Relaxed structures from a DFT study of an N vacancy near the interface of SiO2 on the polar faces of Al0.25Ga0.75N

They can include metastable forms and reference structures, such as a clean host or a free molecule. Learned potentials proposed many of the starting structures, and made any amorphous part.

A periodic cell (Al20Ga59H6N74O73Si33, charge +1), relaxed in r2SCAN:
265
Lattice="11.4786 0 0 -0.4415 11.4701 0 0.8757 -0.6175 24.9292" pbc="T T T"
N 2.274 8.841 0.331
N 8.495 7.187 0.47
Ga 4.128 9.355 0.537
N 4.653 11.17 0.554
N 9.41 4.154 0.687
N 6.242 4.884 0.747
N 3.297 5.716 0.719
N 0.173 6.45 0.698
N 5.435 7.875 0.691
N 1.894 0.405 0.842
N 1.041 3.39 0.85
N 7.783 10.318 0.828
N 10.379 1.125 0.93
N 7.239 1.892 0.878
N 10.776 9.561 0.852
N 4.134 2.694 0.956
Ga 8.035 5.402 1.248
Ga 1.938 7.035 1.25
Ga 10.304 7.711 1.233
Ga 3.739 0.857 1.344
Ga 11.165 4.699 1.339
Ga 7.219 8.508 1.315
Al 1.074 10.065 1.278
Ga 6.808 0.081 1.394
Ga 9.027 2.39 1.418
Ga 2.789 3.971 1.438
Al 5.017 6.153 1.398
Al 9.495 10.85 1.439
Al 0.602 1.648 1.453
Ga 5.915 3.158 1.507
N 8.046 5.449 3.24
N 2.021 7.048 3.246
N 10.291 7.722 3.21
N 1.141 9.98 3.193
N 6.762 0.054 3.323
N 3.751 0.817 3.301
N 0.643 1.639 3.317
N 11.19 4.694 3.284
N 5.019 6.235 3.297
N 7.168 8.484 3.262
N 9.457 10.789 3.309
N 8.98 2.396 3.358
N 5.92 3.199 3.415
N 2.828 3.996 3.368
Ga 1.966 0.332 3.896
Ga 10.339 1.121 3.941
Ga 9.406 4.205 3.933
Al 6.34 4.964 3.938
Al 3.278 5.748 3.929
Ga 0.181 6.484 3.883
Ga 8.54 7.212 3.908
Ga 10.795 9.5 3.872
Ga 7.678 10.273 3.941
Ga 4.553 10.886 3.936
Ga 7.21 1.857 3.986
Ga 4.141 2.634 3.965
Ga 1.045 3.432 3.955
Al 5.495 7.955 3.95
Al 2.37 8.773 3.95
N 1.952 0.337 5.833
N 6.342 4.969 5.827
N 3.248 5.756 5.823
N 0.207 6.451 5.849
N 5.439 8.015 5.823
N 2.417 8.735 5.842
N 10.796 9.511 5.815
N 10.336 1.109 5.87
N 7.206 1.832 5.913
N 4.129 2.644 5.895
N 1.009 3.441 5.882
N 9.458 4.213 5.875
N 8.544 7.244 5.855
N 7.642 10.304 5.888
N 4.614 11.001 5.913
Al 6.781 0.083 6.504
Ga 3.716 0.835 6.498
Ga 0.631 1.622 6.492
Ga 8.998 2.395 6.471
Ga 5.914 3.18 6.508
Ga 2.794 3.953 6.473
Al 11.199 4.694 6.466
Ga 8.098 5.459 6.536
Ga 5.025 6.228 6.54
Al 1.942 6.972 6.451
Ga 10.326 7.743 6.477
Ga 7.209 8.506 6.535
Al 4.161 9.255 6.485
Ga 1.065 10.04 6.49
Ga 9.451 10.78 6.469
N 11.2 4.669 8.347
N 1.945 6.957 8.34
N 6.779 0.103 8.396
N 3.688 0.884 8.447
N 0.668 1.575 8.429
N 8.995 2.382 8.386
N 2.826 3.917 8.403
N 10.298 7.771 8.419
N 4.194 9.226 8.39
N 1.085 10.094 8.443
N 9.46 10.764 8.399
N 5.882 3.224 8.455
N 8.053 5.442 8.482
N 5.076 6.24 8.52
N 7.154 8.479 8.485
Ga 2.396 8.754 8.946
Ga 10.327 1.1 8.996
Ga 7.226 1.906 9.043
Al 4.132 2.673 8.96
Ga 9.435 4.162 9.037
Ga 0.136 6.461 8.968
Ga 7.68 10.283 9.028
Ga 4.577 11.042 9.05
Al 1.976 0.37 9.076
Ga 1.046 3.39 9.056
Ga 3.286 5.68 9.06
Ga 8.538 7.237 9.128
Ga 10.796 9.537 9.106
Al 6.339 4.946 9.156
Al 5.44 8.005 9.177
N 4.101 2.729 10.792
N 10.317 1.117 10.896
N 9.449 4.101 10.945
N 0.17 6.487 10.887
N 2.376 8.682 10.876
N 7.714 10.289 10.941
N 2.01 0.391 11.021
N 7.27 1.914 10.99
N 1.006 3.308 10.998
N 3.216 5.72 11.038
N 4.548 11.024 11.032
N 6.331 4.93 11.111
N 8.556 7.241 11.064
N 10.847 9.579 11.1
Al 1.889 6.951 11.225
N 5.36 8.077 11.161
Ga 6.81 0.111 11.539
Ga 3.824 1.005 11.54
Ga 11.212 4.67 11.543
Al 0.566 1.538 11.585
Al 9.036 2.367 11.576
Ga 5.834 3.08 11.593
Ga 1.2 10.054 11.611
Ga 9.452 10.831 11.57
Ga 2.763 3.888 11.672
Ga 8.176 5.405 11.679
Ga 7.236 8.537 11.705
Al 3.96 9.337 11.671
Ga 4.99 6.213 11.818
Ga 10.349 7.74 11.769
O 5.074 1.957 13.036
O 2.665 9.771 13.11
O 11.725 0.948 13.2
H 2.807 3.776 13.189
O 6.955 -0.07 13.308
O 9.32 2.127 13.267
O 11.4 5.138 13.281
H 10.558 7.856 13.281
O 8.702 5.25 13.393
O 7.543 8.905 13.472
O 4.99 6.036 13.642
O 9.1 11.03 13.752
Si 10.306 1.077 13.98
Si 7.513 10.401 14.056
Si 10.091 5.234 14.206
Si 5.202 2.264 14.647
O 3.252 7.696 14.597
Si 2.997 9.283 14.677
O 6.377 3.408 14.765
O 4.399 10.031 14.895
Si 4.126 6.363 14.963
O 3.725 2.709 15.135
O 10.152 3.997 15.237
O 2.988 5.23 15.244
O 10.097 6.551 15.188
O 10.626 1.452 15.518
O 5.608 1.01 15.568
O 6.922 10.466 15.573
O 1.149 3.233 15.689
Si 2.684 3.742 15.814
O 1.877 9.561 15.808
Si 5.373 10.907 15.846
O 7.74 5.595 15.891
Si 11.064 2.951 16.028
Si 7.11 4.079 16.061
O 5.02 6.606 16.336
Si 8.936 6.672 16.288
O 8.618 8.269 16.515
O 10.894 9.673 16.62
O 8.121 3.017 16.745
O 5.903 4.284 17.131
Si 0.939 9.402 17.136
Si 9.453 9.402 17.336
O 4.869 10.552 17.333
O 2.985 3.766 17.381
O 10.613 3.065 17.593
O 8.595 10.754 17.625
Si 5.565 5.777 17.658
O 9.447 6.189 17.751
O 1.032 7.932 17.862
Si 9.054 2.975 18.082
O 1.402 10.534 18.225
O 6.893 6.288 18.495
Si 3.106 4.614 18.726
O 4.36 5.645 18.721
O 9.869 8.921 18.836
Si 5.349 -0.45 18.876
O 8.862 1.596 18.884
O 1.789 5.535 18.921
Si 8.404 5.786 18.924
Si 8.448 0.048 18.951
O 4.453 0.894 19.077
O 8.558 4.174 19.074
O 6.872 -0.054 19.155
Si 1.347 7.061 19.217
Si 1.655 -0.367 19.744
O 3.354 3.446 19.806
O 4.434 9.733 19.77
O 2.58 7.81 19.945
O 2.077 1.179 19.957
Si 3.557 1.864 20.039
O 11.556 6.898 20.234
Si 9.931 9.852 20.17
O 11.161 10.889 20.181
O 8.878 6.506 20.294
O 8.622 10.777 20.262
Si 3.236 9.098 20.657
O 2.118 10.257 20.787
Si 10.177 7.14 21.028
O 10.026 8.73 21.315
O 4.339 1.905 21.456
O 5.767 -0.266 22.023
O 3.596 8.613 22.184
Si 5.231 1.161 22.54
O 10.124 6.485 22.553
O 1.453 7.327 23.196
O 6.48 1.857 23.331
O 5.319 4.054 23.291
O 11.468 4.271 23.279
O 2.745 4.724 23.337
O 7.429 6.259 23.307
O 10.19 1.895 23.394
O 8.77 4.081 23.389
O 8.29 -0.559 23.475
O 1.546 0.917 23.509
O 4.756 6.518 23.466
O 8.64 8.334 23.535
Si 2.595 8.403 23.453
Ga 6.102 10.531 23.476
O 5.893 8.703 23.553
O 1.965 9.9 23.599
O 10.386 10.308 23.643
O 4.129 0.662 23.694
Ga 7.023 3.639 23.729
Ga 1.17 5.575 23.662
Si 8.98 6.757 23.657
Si 10.206 3.445 23.797
Si 4.208 5.026 23.845
Si 6.188 7.156 23.831
Ga 11.287 0.579 23.878
Si 2.716 -0.036 24.009
Si 8.899 9.843 23.99
H 8.09 1.242 24.782
H 1.946 2.759 24.753
H 11.591 9.043 24.76
H 5.077 2.1 24.869

A periodic cell (Al20Ga59H6N74O73Si33, charge +1), relaxed in r2SCAN:
265
Lattice="11.4786 0 0 -0.4415 11.4701 0 0.8757 -0.6175 24.9292" pbc="T T T"
N 2.279 8.832 0.363
N 8.51 7.189 0.487
N 5.45 7.964 0.585
N 9.422 4.153 0.683
N 6.256 4.897 0.737
N 3.324 5.741 0.701
N 0.181 6.451 0.702
Ga 4.099 9.357 0.749
N 7.81 10.369 0.817
N 4.615 11.073 0.849
N 1.923 0.413 0.859
N 10.417 1.143 0.934
N 7.238 1.888 0.863
N 4.14 2.674 0.941
N 1.065 3.405 0.854
N 10.783 9.568 0.872
Ga 10.318 7.717 1.247
Ga 11.176 4.7 1.345
Ga 8.05 5.403 1.253
Al 5.045 6.202 1.349
Ga 1.943 7.033 1.258
Ga 7.234 8.552 1.29
Al 1.082 10.076 1.293
Ga 6.786 0.078 1.395
Ga 3.756 0.84 1.413
Ga 9.032 2.386 1.406
Ga 2.822 3.984 1.422
Al 0.637 1.662 1.465
Ga 5.919 3.164 1.497
Al 9.519 10.874 1.455
N 8.059 5.465 3.24
N 10.301 7.735 3.221
N 7.173 8.512 3.243
N 1.154 9.997 3.21
N 6.794 0.084 3.347
N 0.657 1.656 3.329
N 11.2 4.707 3.288
N 5.035 6.272 3.263
N 2.025 7.06 3.25
N 9.473 10.807 3.321
N 3.745 0.857 3.365
N 8.99 2.411 3.35
N 5.928 3.22 3.409
N 2.845 4.02 3.357
Ga 1.969 0.349 3.926
Ga 10.35 1.143 3.948
Ga 9.416 4.217 3.934
Al 6.347 4.988 3.924
Al 3.295 5.771 3.917
Ga 0.189 6.496 3.89
Ga 8.542 7.233 3.902
Al 5.494 7.989 3.946
Ga 10.808 9.514 3.883
Ga 4.576 10.935 3.936
Ga 7.223 1.88 3.991
Ga 4.151 2.665 3.983
Ga 1.064 3.451 3.957
Al 2.389 8.786 3.958
Ga 7.691 10.297 3.95
N 6.346 4.988 5.82
N 3.259 5.774 5.817
N 5.449 8.032 5.823
N 10.802 9.525 5.826
N 1.953 0.351 5.859
N 10.342 1.127 5.879
N 7.213 1.854 5.922
N 4.138 2.669 5.913
N 1.019 3.459 5.886
N 9.464 4.228 5.879
N 0.213 6.464 5.857
N 8.547 7.261 5.853
N 2.424 8.75 5.852
N 7.652 10.318 5.899
N 4.623 11.019 5.923
Al 6.789 0.101 6.509
Ga 3.723 0.853 6.504
Ga 0.636 1.64 6.502
Ga 9.002 2.411 6.479
Ga 5.923 3.201 6.516
Ga 2.802 3.975 6.48
Al 11.205 4.708 6.471
Ga 8.102 5.475 6.534
Ga 5.034 6.246 6.539
Al 1.95 6.986 6.454
Ga 10.329 7.755 6.482
Ga 7.216 8.521 6.541
Al 4.169 9.272 6.486
Ga 1.07 10.051 6.502
Ga 9.458 10.796 6.478
N 1.948 6.967 8.345
N 6.784 0.117 8.405
N 0.669 1.589 8.441
N 8.998 2.395 8.396
N 2.827 3.932 8.411
N 11.203 4.679 8.354
N 10.299 7.78 8.427
N 4.2 9.238 8.395
N 9.462 10.777 8.411
N 3.691 0.897 8.457
N 5.887 3.239 8.465
N 8.055 5.455 8.485
N 5.08 6.253 8.522
N 7.158 8.491 8.494
N 1.087 10.104 8.454
Ga 2.401 8.766 8.947
Ga 10.33 1.114 9.004
Al 4.134 2.687 8.963
Ga 9.437 4.175 9.043
Ga 0.138 6.471 8.973
Ga 7.681 10.295 9.037
Al 1.978 0.382 9.083
Ga 7.229 1.918 9.051
Ga 1.049 3.402 9.066
Ga 3.291 5.693 9.064
Ga 8.539 7.248 9.137
Ga 10.798 9.546 9.112
Ga 4.581 11.054 9.055
Al 6.341 4.96 9.162
Al 5.442 8.016 9.182
N 4.099 2.74 10.797
N 10.315 1.126 10.906
N 0.17 6.493 10.898
N 2.377 8.691 10.875
N 2.008 0.399 11.031
N 7.268 1.922 11.002
N 1.006 3.314 11.01
N 9.447 4.11 10.953
N 3.217 5.73 11.043
N 7.71 10.297 10.954
N 4.547 11.031 11.042
N 6.329 4.941 11.121
N 8.554 7.25 11.078
N 10.845 9.584 11.108
Al 1.891 6.961 11.222
N 5.359 8.083 11.172
Ga 3.822 1.015 11.544
Ga 6.807 0.12 11.555
Al 0.563 1.543 11.598
Al 9.034 2.376 11.587
Ga 5.831 3.089 11.596
Ga 11.211 4.676 11.551
Ga 1.198 10.059 11.615
Ga 9.45 10.838 11.569
Ga 2.763 3.899 11.679
Ga 8.174 5.412 11.688
Ga 7.233 8.546 11.721
Al 3.959 9.342 11.673
Ga 4.986 6.22 11.831
Ga 10.349 7.746 11.778
O 5.059 1.959 13.039
O 2.648 9.754 13.117
O 11.711 0.937 13.209
H 2.811 3.801 13.197
O 6.945 -0.057 13.328
O 9.316 2.127 13.279
O 11.385 5.122 13.296
H 10.554 7.855 13.292
O 8.686 5.234 13.406
O 7.515 8.914 13.494
O 4.968 6.028 13.658
O 9.08 11.029 13.788
Si 10.294 1.07 13.993
Si 7.49 10.408 14.083
Si 10.075 5.217 14.218
Si 5.179 2.26 14.649
O 3.234 7.682 14.627
Si 2.983 9.269 14.68
O 6.361 3.396 14.778
O 4.389 10.017 14.88
Si 4.112 6.351 14.986
O 3.702 2.703 15.137
O 10.079 6.536 15.2
O 10.135 3.989 15.264
O 2.977 5.22 15.288
O 10.619 1.443 15.53
O 5.576 1.006 15.573
O 6.884 10.468 15.603
O 1.133 3.23 15.724
Si 2.673 3.728 15.844
O 1.876 9.562 15.82
O 7.725 5.566 15.908
Si 5.327 10.903 15.853
Si 11.048 2.939 16.048
Si 7.093 4.053 16.078
Si 8.917 6.644 16.299
O 5.011 6.587 16.359
O 8.592 8.243 16.522
O 10.889 9.62 16.607
O 8.1 2.984 16.764
Si 0.933 9.388 17.14
O 5.89 4.258 17.151
Si 9.45 9.367 17.324
O 4.744 10.568 17.323
O 2.986 3.72 17.412
O 10.591 3.033 17.615
O 8.628 10.742 17.614
Si 5.55 5.751 17.678
O 9.429 6.165 17.764
O 1.051 7.929 17.883
Si 9.032 2.943 18.1
O 1.349 10.543 18.224
O 6.878 6.262 18.517
O 4.349 5.61 18.745
Si 3.094 4.58 18.752
O 9.85 8.891 18.83
Si 5.286 -0.451 18.87
Si 8.418 0.011 18.915
O 8.834 1.559 18.908
O 1.776 5.509 18.919
Si 8.39 5.758 18.939
O 6.843 -0.121 19.047
O 8.542 4.145 19.09
O 4.441 0.907 19.152
Si 1.346 7.035 19.227
Si 1.588 -0.376 19.747
O 4.377 9.729 19.774
O 3.321 3.43 19.857
O 2.04 1.155 19.992
O 2.58 7.757 19.984
Si 3.515 1.851 20.118
O 11.545 6.885 20.232
Si 9.888 9.821 20.161
O 11.074 10.909 20.157
O 8.87 6.481 20.305
O 8.515 10.687 20.259
Si 3.181 9.082 20.667
O 2.019 10.2 20.776
Si 10.172 7.113 21.036
O 10.002 8.71 21.31
O 4.237 1.879 21.568
O 5.903 -0.095 21.666
O 3.59 8.68 22.203
Si 5.276 1.126 22.531
Ga 6.522 10.274 22.484
O 10.143 6.466 22.558
O 6.134 8.651 23.045
O 5.372 4.147 23.246
O 1.494 7.31 23.191
O 6.47 1.882 23.32
O 11.497 4.267 23.279
O 2.781 4.74 23.326
O 7.471 6.255 23.319
O 10.267 1.884 23.387
O 8.796 4.043 23.369
O 7.914 10.882 23.371
O 1.667 0.921 23.514
O 4.754 6.594 23.459
Si 2.614 8.397 23.487
O 4.285 0.385 23.639
O 8.743 8.34 23.568
O 10.449 10.337 23.648
Ga 7.041 3.659 23.719
Ga 1.197 5.567 23.67
Si 9.012 6.751 23.675
Si 6.221 7.221 23.721
O 1.925 9.865 23.657
Si 10.237 3.434 23.794
Si 4.24 5.078 23.826
Ga 11.394 0.598 23.888
Si 2.793 -0.086 24.025
Si 8.97 9.859 24.002
H 8.058 1.234 24.768
H 1.967 2.765 24.757
H 11.61 9.056 24.781
H 5.107 2.045 24.855

A periodic cell (Al20Ga59H6N74O73Si33, charge +2, net moment 1 μB), relaxed in r2SCAN:
265
Lattice="11.4786 0 0 -0.4415 11.4701 0 0.8757 -0.6175 24.9292" pbc="T T T"
N 2.28 8.846 0.334
N 8.536 7.189 0.498
N 5.497 8.028 0.472
Ga 4.107 9.352 0.648
N 9.442 4.16 0.667
N 6.28 4.916 0.707
N 3.356 5.787 0.654
N 0.196 6.464 0.684
N 7.249 1.9 0.842
N 1.093 3.431 0.836
N 7.831 10.407 0.819
N 1.949 0.436 0.856
N 10.448 1.161 0.923
N 4.16 2.693 0.91
N 10.794 9.584 0.872
N 4.603 11.017 1.081
Ga 8.072 5.409 1.24
Ga 1.956 7.046 1.219
Ga 10.339 7.73 1.236
Ga 7.256 8.582 1.247
Ga 11.193 4.714 1.323
Al 5.082 6.249 1.272
Al 1.095 10.099 1.27
Ga 6.814 0.099 1.388
Ga 3.757 0.877 1.413
Ga 9.053 2.397 1.382
Ga 2.852 4.024 1.379
Al 9.543 10.899 1.449
Al 0.662 1.689 1.454
Ga 5.936 3.189 1.47
N 8.08 5.485 3.231
N 5.061 6.291 3.215
N 2.031 7.074 3.224
N 10.325 7.759 3.215
N 7.201 8.542 3.22
N 1.163 10.032 3.198
N 6.859 0.148 3.346
N 0.675 1.685 3.32
N 9.022 2.443 3.332
N 2.858 4.066 3.325
N 11.217 4.725 3.271
N 9.489 10.837 3.317
N 3.733 0.945 3.368
N 5.946 3.243 3.388
Ga 1.972 0.383 3.933
Ga 10.37 1.173 3.945
Ga 1.084 3.48 3.946
Ga 9.441 4.242 3.928
Al 6.372 4.999 3.904
Al 3.314 5.805 3.896
Ga 0.19 6.5 3.884
Ga 8.576 7.248 3.892
Ga 10.803 9.541 3.882
Ga 7.273 1.946 3.993
Ga 4.156 2.748 3.981
Al 5.617 7.908 3.963
Al 2.258 8.76 3.982
Ga 7.718 10.322 3.954
Ga 4.656 11.223 3.964
N 6.357 5.015 5.803
N 3.274 5.8 5.8
N 0.226 6.486 5.849
N 8.559 7.284 5.845
N 5.463 8.057 5.805
N 2.43 8.772 5.84
N 10.814 9.546 5.823
N 1.962 0.375 5.86
N 10.354 1.151 5.875
N 7.226 1.884 5.92
N 4.151 2.702 5.909
N 1.034 3.484 5.877
N 9.478 4.251 5.873
N 7.664 10.34 5.898
N 4.635 11.051 5.897
Al 6.815 0.13 6.518
Ga 3.719 0.893 6.515
Ga 0.644 1.669 6.509
Ga 9.019 2.437 6.488
Ga 5.935 3.23 6.522
Ga 2.81 4.003 6.485
Al 11.217 4.728 6.473
Ga 8.114 5.497 6.533
Ga 5.041 6.26 6.543
Al 1.96 6.996 6.459
Ga 10.341 7.775 6.487
Ga 7.238 8.546 6.55
Al 4.18 9.294 6.469
Ga 1.071 10.083 6.516
Ga 9.473 10.822 6.484
N 1.954 6.985 8.342
N 6.788 0.135 8.405
N 0.677 1.608 8.444
N 9.004 2.412 8.4
N 2.833 3.952 8.412
N 11.21 4.697 8.355
N 10.307 7.796 8.43
N 4.208 9.259 8.374
N 9.47 10.793 8.413
N 3.699 0.915 8.456
N 5.894 3.26 8.467
N 8.06 5.472 8.483
N 5.085 6.272 8.517
N 7.165 8.507 8.494
N 1.093 10.123 8.457
Ga 2.409 8.784 8.948
Ga 10.337 1.131 9.014
Al 4.141 2.708 8.971
Ga 0.144 6.486 8.986
Ga 7.688 10.313 9.046
Al 1.984 0.401 9.097
Ga 7.234 1.938 9.061
Ga 1.054 3.42 9.078
Ga 9.443 4.193 9.051
Ga 3.297 5.712 9.074
Ga 8.546 7.261 9.146
Ga 10.804 9.561 9.125
Ga 4.585 11.071 9.065
Al 6.347 4.979 9.172
Al 5.446 8.034 9.185
N 4.1 2.754 10.8
N 10.316 1.137 10.912
N 0.175 6.503 10.912
N 2.382 8.706 10.868
N 2.012 0.41 11.042
N 7.267 1.933 11.01
N 1.008 3.325 11.02
N 9.448 4.122 10.957
N 3.22 5.744 11.046
N 7.711 10.308 10.959
N 4.544 11.04 11.046
N 6.327 4.955 11.13
N 8.556 7.257 11.085
N 10.847 9.593 11.117
Al 1.896 6.978 11.232
N 5.358 8.092 11.173
Ga 6.806 0.128 11.565
Ga 3.826 1.031 11.564
Al 0.564 1.551 11.611
Al 9.036 2.387 11.596
Ga 5.829 3.101 11.605
Ga 11.211 4.685 11.569
Ga 1.2 10.067 11.631
Ga 9.451 10.848 11.585
Ga 2.765 3.913 11.687
Ga 8.174 5.419 11.703
Ga 7.232 8.553 11.724
Al 3.958 9.349 11.684
Ga 10.349 7.755 11.793
Ga 4.983 6.23 11.854
O 5.036 1.946 13.039
O 2.62 9.713 13.132
O 11.702 0.927 13.214
H 2.821 3.826 13.205
O 6.926 -0.062 13.337
O 9.314 2.127 13.285
O 11.357 5.103 13.321
H 10.548 7.855 13.309
O 8.661 5.202 13.422
O 7.502 8.91 13.498
O 4.931 6.037 13.681
O 9.064 11.025 13.784
Si 10.285 1.062 13.998
Si 7.473 10.402 14.09
Si 10.047 5.186 14.243
Si 5.145 2.229 14.658
O 3.186 7.65 14.702
Si 2.945 9.238 14.706
O 6.334 3.353 14.803
O 4.365 9.975 14.875
Si 4.083 6.321 15.028
O 3.664 2.666 15.136
O 10.036 6.507 15.223
O 10.111 3.964 15.301
O 2.96 5.177 15.327
O 10.599 1.414 15.54
O 5.536 0.968 15.572
O 6.861 10.452 15.611
O 1.106 3.202 15.767
O 1.828 9.564 15.835
Si 5.294 10.869 15.85
Si 2.651 3.684 15.878
O 7.7 5.496 15.94
Si 11.022 2.904 16.079
Si 7.067 3.986 16.115
Si 8.879 6.585 16.329
O 4.989 6.53 16.405
O 8.527 8.181 16.561
O 10.824 9.555 16.637
O 8.066 2.905 16.804
O 5.867 4.193 17.189
Si 0.884 9.366 17.151
O 4.684 10.535 17.312
O 2.984 3.649 17.443
Si 9.391 9.298 17.355
O 10.557 2.96 17.648
Si 5.523 5.683 17.721
O 8.577 10.676 17.687
O 9.403 6.108 17.792
O 1.04 7.915 17.902
Si 9.002 2.872 18.14
O 1.243 10.541 18.237
O 6.857 6.195 18.559
Si 3.06 4.513 18.785
O 4.33 5.526 18.795
Si 5.19 -0.457 18.851
Si 8.327 -0.039 18.942
O 1.747 5.463 18.902
O 9.766 8.827 18.871
O 6.758 -0.148 19.034
O 8.805 1.486 18.974
Si 8.371 5.692 18.971
O 4.36 0.906 19.12
O 8.52 4.078 19.125
Si 1.344 6.993 19.224
Si 1.475 -0.429 19.774
O 4.263 9.756 19.78
O 3.228 3.37 19.913
O 2.6 7.676 19.985
O 1.992 1.067 20.087
Si 3.461 1.794 20.163
O 11.545 6.87 20.238
Si 9.803 9.754 20.194
O 10.928 10.904 20.153
O 8.874 6.409 20.337
O 8.333 10.549 20.347
Si 3.106 9.041 20.665
O 1.843 10.052 20.767
Si 10.175 7.06 21.047
O 9.956 8.657 21.34
O 6.024 -0.108 21.616
O 4.246 1.777 21.582
Ga 6.859 10.234 22.037
O 3.553 8.691 22.202
Si 5.347 1.044 22.512
O 10.19 6.44 22.578
O 6.313 8.63 22.701
O 5.405 4.193 23.204
O 1.439 7.345 23.195
O 6.475 1.887 23.316
O 8.824 4.026 23.345
O 11.543 4.241 23.275
O 2.818 4.834 23.276
O 7.534 6.251 23.283
O 7.908 10.849 23.349
O 10.298 1.874 23.379
O 4.82 6.661 23.398
O 1.725 0.948 23.512
Si 2.574 8.417 23.475
O 4.363 0.287 23.637
Ga 1.203 5.585 23.641
Si 6.304 7.292 23.558
O 8.805 8.337 23.624
O 10.473 10.351 23.64
Ga 7.061 3.665 23.674
Si 9.056 6.745 23.685
O 1.902 9.887 23.677
Si 10.264 3.426 23.776
Si 4.285 5.15 23.766
Ga 11.446 0.604 23.873
Si 2.839 -0.077 24.017
Si 8.989 9.88 24
H 8.066 1.245 24.746
H 1.983 2.778 24.74
H 5.14 2.059 24.822
H 11.612 9.072 24.781
